At the TASK level, defect complex of an oxygen vacancy and an added fluorine atom near the a-ZrO2/a-Al2O3 heterointerface (at a depth of 0.1 Å in amorphous Al2O3 from interface 1) (remark: one site in one model; one charge is only metastable; the glass itself may hold the carrier; the same calculation in HSE06 missed its lab check) shows a +2/+1 trap level above the valence band edge of amorphous ZrO2 of -0.25 eV.